Computed values

Crystal; Space group; System; Theory; Remark; Result
rhombohedral La2Rh; #166; -; DFT (PBEsol); doubtful: it relaxed to a cell whose proportions differ from the given one's by over 8%; lowest optical phonon at the zone centre (negative if imaginary) 74.54 cm⁻¹
orthorhombic Y2CuAgSn; #38; at 6 gigapascals; DFT (PBEsol); -; lowest optical phonon at the zone centre (negative if imaginary) 83.68 cm⁻¹
Ca2AuCu; Fm-3m; -; DFT (PBEsol); -; "lowest optical phonon at the zone centre (negative if imaginary) 59.47 cm⁻¹; electron-phonon coupling constant λ 0.398; electrons' mean free path at 300 K 7.716 nm"
rhombohedral TeSO6; #148; -; DFT (LDA); -; "lowest optical phonon at the zone centre (negative if imaginary) 252.5 cm⁻¹; mean electronic relative permittivity 5.973; long-wavelength refractive index (mean over directions) 2.444; birefringence (extraordinary less ordinary index) 0.269"
hexagonal FrAlTe2; #194; -; hybrid DFT (HSE06); -; lowest optical phonon at the zone centre (negative if imaginary) 27.90 cm⁻¹
Nb4CuSn; I422; on the lattice of Nb4CuGa; SevenNet-0 (machine-learned potential); -; lowest optical phonon at the zone centre (negative if imaginary) 75.51 cm⁻¹
tetragonal CoPdNi2N; #123; -; DFT (PBEsol); -; lowest optical phonon at the zone centre (negative if imaginary) 132.8 cm⁻¹
orthorhombic ordered Ge1.5Si1.5C; #25; at 3 gigapascals; hybrid DFT (HSE06); -; lowest optical phonon at the zone centre (negative if imaginary) 90.07 cm⁻¹
tetragonal SrAg2GaSi; #107; -; DFT (PBEsol); -; "lowest optical phonon at the zone centre (negative if imaginary) 65.41 cm⁻¹; resistivity from phonons at 300 K (in the basal plane) 19.30 μΩ cm; resistivity from phonons at 300 K (along c) 9.557 μΩ cm; electron-phonon coupling constant λ 0.369; electrons' mean free path at 300 K 10.00 nm"
tetragonal Pt8B3C; #123; -; hybrid DFT (HSE06); -; lowest optical phonon at the zone centre (negative if imaginary) -185.5 cm⁻¹
orthorhombic Zn6SeSTe4; #23; -1.6% biaxial strain parallel to (010); PET-OMat-S+D3(BJ) (machine-learned potential); -; lowest optical phonon at the zone centre (negative if imaginary) 51.11 cm⁻¹
monoclinic SrCa2In2As4; #12; -; DFT (PBEsol); -; lowest optical phonon at the zone centre (negative if imaginary) 58.75 cm⁻¹
tetragonal Al2SiTe; #122; [001]–[100] shear strain: +1.5%; hybrid DFT (HSE06); -; lowest optical phonon at the zone centre (negative if imaginary) 80.08 cm⁻¹
orthorhombic MoRu; #51; -; DFT (r2SCAN); -; lowest optical phonon at the zone centre (negative if imaginary) 38.25 cm⁻¹
CsKNaAs; P-3m1; -; DFT (PBEsol); -; lowest optical phonon at the zone centre (negative if imaginary) 41.18 cm⁻¹
orthorhombic Ta2V3; #69; -; MACE-MPA-0 (machine-learned potential); -; lowest optical phonon at the zone centre (negative if imaginary) 68.86 cm⁻¹